Simulation summary

HSE06 gives Pd(Se)^0 (next to 3 Pd) in Pd2SnTe3Se3 in Cm (calculated in a cell of 27 atoms) (remark: doubtful) a density of states within about 0.4 eV of the Fermi energy of 0.346 states/eV per atom.